Relaxed structures from a DFT study of La on Zr's site in ZrSiO4 (I41/amd)

They can include metastable forms and reference structures, such as a clean host or a free molecule. Learned potentials proposed many of the starting structures, and made any amorphous part.

A periodic cell (LaO120Si30Zr29, charge +1, net moment 2 μB), relaxed in HSE06:
180
Lattice="-9.9342 3.3114 -8.982 3.3114 9.9342 8.982 9.9342 -3.3114 -8.982" pbc="T T T"
O 0.037 0.579 -16.814
Si 0.009 1.743 -15.709
O -1.207 1.68 -14.633
O 1.22 1.689 -14.621
Zr -3.296 1.649 -14.222
O 3.362 -0.402 -13.797
O -0.017 3.771 -13.146
Zr 0.007 1.678 -12.715
O -4.511 1.662 -12.303
O -2.078 1.654 -12.313
O 2.105 1.682 -12.284
O 2.084 4.939 -11.708
Zr 6.638 -1.657 -11.234
Si -3.288 1.66 -11.236
Si 3.322 1.676 -11.215
Zr -0.019 4.977 -11.237
O 0.009 0.452 -10.79
O -6.584 2.864 -10.818
O 0.021 2.882 -10.803
O 3.307 7.007 -10.349
O 3.338 0.423 -10.172
O -3.263 2.878 -10.162
O 3.322 2.871 -10.093
Zr 3.3 4.993 -9.888
Si 0.039 1.668 -9.726
Si 6.626 1.652 -9.738
Zr -3.309 4.964 -9.733
O 5.4 -1.666 -9.317
O 7.832 -1.663 -9.326
O 5.386 4.928 -9.339
O -5.403 4.955 -9.312
O -1.211 4.979 -9.31
O 1.222 4.966 -9.346
O 5.406 1.648 -8.664
O 1.247 1.626 -8.644
O -1.175 1.682 -8.645
O 1.034 8.274 -8.619
Zr 3.351 1.505 -8.264
Zr -3.244 1.661 -8.253
Si 6.623 -1.669 -8.242
Si -6.622 4.968 -8.239
Si 0.017 4.979 -8.245
La 3.307 8.218 -8.245
O 3.335 5.796 -7.905
O 3.314 -0.494 -7.819
O -3.305 3.743 -7.81
O -3.327 6.17 -7.818
O 3.069 3.428 -7.443
O 6.632 -0.45 -7.169
O 6.572 3.743 -7.16
O -6.613 3.754 -7.155
O 0.028 3.762 -7.167
O -6.632 6.181 -7.165
O 0.004 6.184 -7.152
O 6.614 6.171 -7.148
Zr 6.647 1.631 -6.744
Zr -0.012 1.683 -6.738
Si -3.319 4.96 -6.739
Zr -0.046 8.28 -6.728
Si 3.259 4.846 -6.628
O 4.576 1.55 -6.306
O -4.498 1.638 -6.306
O -2.072 1.67 -6.313
O 2.15 1.701 -6.308
O 8.711 1.695 -6.31
O -4.543 8.27 -6.307
O -2.113 8.267 -6.317
O 2.077 8.25 -6.155
O 4.659 8.111 -6.021
O -4.532 4.968 -5.66
O -2.104 4.964 -5.663
O 8.696 4.992 -5.666
O 4.506 4.932 -5.621
O 2.067 5.021 -5.575
Si 3.392 1.648 -5.216
Si -3.281 1.663 -5.231
Si 9.929 1.678 -5.238
Zr 6.601 4.912 -5.248
Zr -6.621 4.992 -5.243
Zr -0.032 4.985 -5.222
Si -3.324 8.27 -5.237
Si 3.268 8.251 -5.096
O -6.631 7.071 -4.859
O 6.65 0.429 -4.82
O 0.042 0.474 -4.841
O 0.009 2.892 -4.836
O 6.612 2.859 -4.821
O -0.043 7.065 -4.801
O 6.501 7.111 -4.838
O -0.022 9.499 -4.81
O 3.298 0.428 -4.167
O -3.313 2.879 -4.165
O 3.361 2.87 -4.162
O 9.921 2.891 -4.162
O -3.304 7.058 -4.161
O -3.314 9.487 -4.163
O 3.32 9.507 -4.101
O 3.295 7.044 -4.043
Zr 9.926 4.976 -3.755
Si -6.627 8.285 -3.794
Si 6.623 1.639 -3.742
Si 0.016 1.682 -3.749
Zr -3.318 4.971 -3.743
Zr 3.289 4.956 -3.673
Si -0.011 8.286 -3.732
Si 6.593 8.347 -3.729
O 7.802 5 -3.351
O -5.403 5.012 -3.31
O -1.232 4.968 -3.318
O 1.197 4.967 -3.291
O 5.387 4.959 -3.33
O 5.405 1.632 -2.672
O -1.216 1.692 -2.692
O 1.233 1.708 -2.679
O 7.836 1.663 -2.665
O -5.407 8.245 -2.723
O 7.83 8.238 -2.694
O 1.208 8.282 -2.658
O 5.393 8.32 -2.651
O -1.222 8.292 -2.649
Si 6.597 4.96 -2.255
Zr -3.303 8.268 -2.251
Zr 3.311 1.643 -2.236
Si -0.024 4.975 -2.231
Zr 3.294 8.292 -2.184
O -3.324 3.747 -1.828
O 3.301 3.746 -1.811
O 9.888 3.761 -1.845
O -3.302 6.18 -1.828
O 3.305 6.18 -1.781
O 9.885 6.184 -1.842
O -3.285 10.369 -1.83
O 6.594 3.739 -1.19
O -0.024 3.764 -1.156
O -0.022 6.199 -1.166
O 6.571 6.178 -1.185
O 0.042 10.379 -1.177
Si 9.82 4.971 -0.761
Zr 6.624 8.229 -0.76
Si -3.203 11.586 -0.762
Zr 0.005 1.674 -0.75
Si 3.29 4.956 -0.728
Zr -0.016 8.291 -0.743
O 2.106 1.659 -0.342
O -2.115 8.287 -0.321
O 2.091 8.297 -0.315
O 4.529 8.286 -0.316
O 4.502 4.948 0.344
O -2.106 4.973 0.331
O 2.076 4.969 0.34
O 8.595 4.968 0.295
O -1.969 11.593 0.295
O -4.333 11.592 0.387
Si -3.343 8.275 0.742
Zr 6.577 4.941 0.753
Zr -0.011 5.001 0.75
Si 3.311 8.293 0.757
O -0.005 2.971 1.201
O 6.621 7.03 1.159
O -0.024 7.09 1.164
O 0 9.516 1.164
O 3.305 7.075 1.821
O 9.926 7.059 1.828
O 3.322 9.514 1.826
Zr 3.293 4.973 2.237
Si 6.631 8.225 2.249
Si -0.018 8.302 2.24
Zr -3.189 11.61 2.203
O 1.212 5.004 2.676
O 1.201 8.297 3.304
O 5.411 8.261 3.303
O 7.845 8.257 3.321
Zr 3.309 8.294 3.714
O 3.308 6.198 4.139
O 0.019 10.381 4.816
Zr 6.633 8.263 5.228
O 2.086 8.308 5.591
O 4.539 8.296 5.594
Si 3.312 8.314 6.65
O 3.315 9.56 7.665

A periodic cell (LaO120Si30Zr29, net moment 1 μB), relaxed in HSE06:
180
Lattice="-9.9342 3.3114 -8.982 3.3114 9.9342 8.982 9.9342 -3.3114 -8.982" pbc="T T T"
O 0.01 0.602 -16.833
Si 0.007 1.748 -15.711
O -1.206 1.683 -14.632
O 1.219 1.688 -14.624
Zr -3.295 1.651 -14.218
O 3.355 -0.433 -13.773
O -0.015 3.766 -13.146
Zr 0.007 1.663 -12.716
O -4.51 1.666 -12.301
O -2.078 1.653 -12.311
O 2.104 1.68 -12.284
O 2.088 4.929 -11.709
Zr 6.633 -1.66 -11.227
Si -3.287 1.659 -11.231
Si 3.319 1.671 -11.213
Zr -0.017 4.972 -11.236
O 0.012 0.447 -10.79
O -6.584 2.861 -10.823
O 0.015 2.877 -10.8
O 3.311 7.002 -10.352
O 3.326 0.424 -10.166
O -3.262 2.878 -10.161
O 3.322 2.87 -10.094
Zr 3.304 4.999 -9.889
Si 0.028 1.661 -9.723
Si 6.627 1.653 -9.734
Zr -3.31 4.958 -9.728
O 5.404 -1.666 -9.3
O 7.832 -1.654 -9.325
O -5.404 4.944 -9.308
O 5.39 4.924 -9.345
O -1.209 4.978 -9.308
O 1.223 4.959 -9.344
O 5.404 1.648 -8.663
O 1.239 1.625 -8.642
O -1.185 1.673 -8.642
O 1.027 8.277 -8.611
Zr 3.346 1.504 -8.263
Si 6.629 -1.664 -8.233
Zr -3.276 1.659 -8.237
Si -6.622 4.953 -8.233
Si 0.018 4.974 -8.244
La 3.312 8.23 -8.219
O 3.339 5.789 -7.909
O 3.313 -0.493 -7.817
O -3.299 3.746 -7.81
O -3.329 6.168 -7.81
O 3.073 3.427 -7.439
O 6.639 -0.443 -7.162
O 6.577 3.742 -7.162
O 0.027 3.756 -7.167
O -6.63 6.175 -7.168
O 6.605 6.165 -7.151
O -6.614 3.748 -7.142
O 0.004 6.176 -7.149
Zr 6.647 1.646 -6.732
Zr -0.026 1.676 -6.74
Si -3.319 4.957 -6.733
Zr -0.022 8.278 -6.72
Si 3.268 4.849 -6.627
O 4.573 1.549 -6.304
O -4.514 1.654 -6.318
O -2.083 1.664 -6.303
O 2.146 1.701 -6.307
O 8.717 1.698 -6.306
O -4.542 8.265 -6.304
O -2.109 8.266 -6.316
O 2.028 8.244 -6.134
O 4.599 8.25 -6.137
O -4.531 4.963 -5.654
O -2.103 4.957 -5.659
O 8.712 4.969 -5.662
O 4.513 4.938 -5.619
O 2.07 5.021 -5.578
Si -3.31 1.66 -5.235
Si 3.389 1.654 -5.215
Si 9.935 1.675 -5.236
Zr -6.623 4.958 -5.24
Zr -0.028 4.985 -5.222
Zr 6.62 4.963 -5.233
Si -3.318 8.266 -5.238
Si 3.315 8.273 -5.159
O -6.629 7.056 -4.861
O 6.652 0.433 -4.815
O 0.043 0.47 -4.843
O 0.007 2.888 -4.838
O 6.613 2.865 -4.819
O 6.673 7.047 -4.802
O -0.061 7.056 -4.791
O -0.034 9.503 -4.799
O 3.298 0.432 -4.167
O -3.321 2.874 -4.161
O 3.362 2.876 -4.163
O 9.935 2.884 -4.157
O -3.3 7.054 -4.159
O -3.311 9.484 -4.165
O 3.322 7.06 -4.077
O 3.318 9.507 -4.104
Si 0.015 1.679 -3.751
Zr 9.928 4.973 -3.75
Si -6.624 8.27 -3.798
Si 6.625 1.65 -3.742
Zr -3.317 4.963 -3.738
Zr 3.303 4.982 -3.684
Si -0.008 8.283 -3.732
Si 6.638 8.271 -3.737
O 7.828 4.943 -3.319
O -5.403 5.002 -3.305
O -1.229 4.96 -3.316
O 1.202 4.969 -3.295
O 5.399 4.964 -3.323
O 5.406 1.633 -2.67
O -1.216 1.69 -2.695
O 1.236 1.709 -2.685
O 7.838 1.666 -2.662
O -5.402 8.238 -2.728
O 1.211 8.275 -2.66
O 5.42 8.27 -2.661
O -1.218 8.29 -2.645
O 7.847 8.261 -2.65
Zr -3.297 8.269 -2.251
Zr 3.313 1.645 -2.236
Si 6.608 4.945 -2.247
Si -0.018 4.973 -2.233
Zr 3.312 8.288 -2.222
O -3.319 3.748 -1.823
O 3.307 3.748 -1.814
O 9.908 3.753 -1.837
O -3.3 6.178 -1.826
O 3.306 6.18 -1.792
O 9.891 6.179 -1.837
O -3.278 10.368 -1.84
O 6.579 3.728 -1.177
O -0.019 3.763 -1.157
O -0.02 6.198 -1.168
O 6.587 6.166 -1.18
O 0.043 10.374 -1.179
Zr 0.003 1.671 -0.753
Si 9.823 4.965 -0.756
Zr 6.629 8.226 -0.769
Si -3.2 11.583 -0.76
Si 3.294 4.958 -0.734
Zr -0.005 8.292 -0.746
O 2.107 1.654 -0.341
O -2.111 8.285 -0.32
O 2.097 8.291 -0.324
O 4.535 8.283 -0.327
O -2.103 4.976 0.333
O 2.079 4.97 0.335
O 4.504 4.953 0.341
O 8.588 4.956 0.286
O -1.965 11.587 0.282
O -4.337 11.577 0.368
Zr -0.008 5.003 0.749
Si -3.341 8.27 0.741
Si 3.317 8.287 0.745
Zr 6.584 4.939 0.756
O 0.002 2.984 1.21
O 6.622 7.028 1.162
O -0.012 7.086 1.162
O 0.004 9.508 1.166
O 3.313 7.07 1.815
O 9.93 7.064 1.837
O 3.327 9.507 1.821
Zr 3.297 4.962 2.234
Si 6.634 8.225 2.248
Si -0.008 8.295 2.241
Zr -3.289 11.581 2.26
O 1.218 5.003 2.677
O 1.213 8.293 3.302
O 5.414 8.259 3.304
O 7.846 8.261 3.322
Zr 3.312 8.286 3.713
O 3.311 6.187 4.136
O 0.006 10.377 4.817
Zr 6.636 8.264 5.231
O 2.091 8.304 5.591
O 4.541 8.291 5.593
Si 3.316 8.311 6.653
O 3.319 9.565 7.657

A periodic cell (LaO120Si30Zr29, charge -1), relaxed in HSE06:
180
Lattice="-9.9342 3.3114 -8.982 3.3114 9.9342 8.982 9.9342 -3.3114 -8.982" pbc="T T T"
O 0.006 0.64 -16.84
Si 0.002 1.774 -15.711
O -1.211 1.693 -14.633
O 1.216 1.699 -14.629
Zr -3.304 1.653 -14.217
O 3.359 -0.434 -13.778
O -0.014 3.765 -13.149
Zr 0.007 1.66 -12.719
O 2.102 1.645 -12.304
O -4.511 1.666 -12.299
O -2.082 1.654 -12.314
O 2.083 4.919 -11.668
Zr 6.626 -1.656 -11.226
Si 3.317 1.642 -11.23
Si -3.288 1.661 -11.23
Zr -0.001 4.972 -11.231
O 0.008 0.441 -10.791
O -6.584 2.864 -10.815
O 0.006 2.871 -10.809
O 3.311 6.984 -10.33
O 3.319 0.418 -10.163
O -3.261 2.881 -10.162
O 3.315 2.851 -10.152
Si 0.02 1.659 -9.728
Si 6.622 1.653 -9.731
Zr 3.308 4.942 -9.747
Zr -3.312 4.965 -9.732
O 5.406 -1.668 -9.301
O 7.831 -1.647 -9.322
O -5.405 4.952 -9.307
O -1.22 4.977 -9.307
O 1.206 4.956 -9.323
O 5.413 4.954 -9.322
O 1.233 1.646 -8.653
O 5.41 1.638 -8.655
O -1.187 1.665 -8.645
O 1.012 8.283 -8.607
Si 6.626 -1.659 -8.231
Zr 3.321 1.604 -8.238
Zr -3.263 1.663 -8.227
Si -6.624 4.961 -8.235
Si 0 4.969 -8.235
La 3.311 8.276 -8.233
O 3.304 5.977 -7.858
O 3.323 -0.472 -7.82
O 3.314 3.606 -7.767
O -3.297 3.753 -7.811
O -3.327 6.177 -7.811
O 6.635 -0.439 -7.159
O 0.009 3.748 -7.164
O 6.609 3.746 -7.159
O -6.634 6.181 -7.164
O -6.612 3.756 -7.144
O -0.012 6.173 -7.144
O 6.63 6.171 -7.142
Zr 0.019 1.656 -6.731
Zr 6.622 1.653 -6.734
Si 3.308 4.844 -6.729
Si -3.312 4.965 -6.735
Zr -0.023 8.278 -6.719
O 2.098 1.606 -6.303
O 4.539 1.602 -6.303
O -4.51 1.657 -6.313
O -2.077 1.662 -6.303
O 8.706 1.704 -6.303
O -4.547 8.268 -6.302
O -2.114 8.272 -6.313
O 2.019 8.275 -6.136
O 4.603 8.276 -6.136
O 4.521 4.925 -5.65
O -4.526 4.97 -5.659
O -2.098 4.959 -5.659
O 8.715 4.972 -5.657
O 2.094 4.919 -5.647
Si 3.318 1.629 -5.236
Si -3.301 1.66 -5.236
Si 9.926 1.677 -5.236
Zr -6.621 4.961 -5.24
Zr -0.003 4.968 -5.24
Zr 6.614 4.964 -5.235
Si -3.323 8.27 -5.235
Si 3.311 8.276 -5.17
O 0 0.444 -4.819
O 6.633 0.438 -4.817
O 0.007 2.875 -4.834
O 6.611 2.869 -4.817
O 6.667 7.049 -4.798
O -6.631 7.054 -4.834
O -0.049 7.052 -4.796
O -0.045 9.503 -4.798
O 3.311 0.423 -4.152
O -3.318 2.875 -4.161
O 3.324 2.852 -4.167
O 9.933 2.883 -4.152
O -3.306 7.054 -4.161
O -3.32 9.485 -4.161
O 3.309 7.05 -4.103
O 3.312 9.502 -4.103
Si 0.002 1.666 -3.748
Si 6.622 1.653 -3.742
Zr -3.312 4.965 -3.742
Zr 3.304 4.958 -3.737
Zr 9.927 4.972 -3.747
Si -6.626 8.264 -3.748
Si -0.013 8.278 -3.735
Si 6.635 8.274 -3.735
O -5.402 4.97 -3.323
O -1.222 4.959 -3.323
O 1.209 4.973 -3.322
O 5.392 4.964 -3.331
O 7.821 4.951 -3.317
O 5.407 1.642 -2.666
O -1.225 1.702 -2.687
O 1.227 1.698 -2.686
O 7.838 1.664 -2.666
O -5.4 8.227 -2.687
O 1.209 8.277 -2.665
O 5.413 8.275 -2.665
O -1.222 8.284 -2.649
O 7.844 8.268 -2.649
Zr 3.311 1.645 -2.249
Si -0.007 4.976 -2.248
Si 6.598 4.957 -2.248
Zr -3.316 8.274 -2.244
Zr 3.311 8.276 -2.229
O 3.304 3.746 -1.827
O -3.318 3.75 -1.825
O 9.894 3.754 -1.833
O -3.306 6.179 -1.825
O 3.302 6.177 -1.809
O 9.888 6.181 -1.836
O -3.266 10.371 -1.836
O 6.571 3.737 -1.18
O -0.005 3.766 -1.17
O -0.009 6.2 -1.181
O 6.575 6.178 -1.181
O 0.047 10.374 -1.181
Zr 0.002 1.675 -0.765
Si 9.813 4.967 -0.755
Zr -0.004 8.295 -0.752
Zr 6.626 8.256 -0.752
Si -3.191 11.585 -0.755
Si 3.29 4.958 -0.746
O 2.104 1.662 -0.341
O -2.095 8.286 -0.319
O 2.094 8.277 -0.324
O 4.527 8.275 -0.324
O -2.1 4.979 0.328
O 2.077 4.972 0.329
O 4.497 4.953 0.337
O 8.575 4.962 0.284
O -1.953 11.59 0.284
O -4.325 11.581 0.375
Zr -0.011 5.013 0.744
Si 3.311 8.276 0.749
Zr 6.573 4.955 0.755
Si -3.316 8.277 0.751
O -0.003 3.012 1.215
O 6.614 7.043 1.169
O -0.012 7.09 1.162
O 0.007 9.509 1.169
O 3.309 7.059 1.823
O 9.925 7.069 1.84
O 3.312 9.493 1.823
Si -0.007 8.297 2.244
Si 6.628 8.255 2.244
Zr 3.291 4.961 2.251
Zr -3.29 11.585 2.263
O 1.212 5.012 2.679
O 1.212 8.285 3.307
O 5.41 8.267 3.307
O 7.841 8.269 3.325
Zr 3.311 8.276 3.727
O 3.31 6.174 4.163
O 0.008 10.378 4.821
Zr 6.629 8.269 5.235
O 2.084 8.277 5.602
O 4.537 8.275 5.602
Si 3.311 8.276 6.668
O 3.31 9.568 7.634
